formula & symmetry & system & method & computed band gap [eV] \\
\hline
NaScAs2O7 & C2 & -1% biaxial strain in the (001) plane & DFT-HSE06 & 5.86 \\